First-principles data

Compound; Space group; Case; Theory; Intrinsic resistivity at 300 K [uOhm cm]
ScNi₂P₂ (scandium nickel phosphide); P3̄m1, trigonal; -; r2SCAN; 31
V4GaGe; P4/mmm; -; r2SCAN; 35
Ru-Pt compound Ru₅Pt; P6̄m2, hexagonal; -; PBEsol; 10
Sc3RuGa2Al3; P-62m; -; PBEsol; 27
YCu4Zn2; I4/mmm; -; PBEsol; 14
Hf₂WSi₆ (hafnium tungsten silicide); C222, orthorhombic; -; r2SCAN; 18
TaWGe₂Si₂; Cm, monoclinic; -; r2SCAN; 15
Ti-Ru-Rh compound TiRuRh₂; P4/mmm, tetragonal; constrained to the TiRuNi₂ lattice; r2SCAN; 12
BaAgAuGa2; Imm2; -; r2SCAN; 31
ZrNbSi; Ima2; -; r2SCAN; 29
Ru₂BaGeP; I4mm, tetragonal; -; PBEsol; 22
ScTiCu4In2; P4/mmm; -; r2SCAN; 15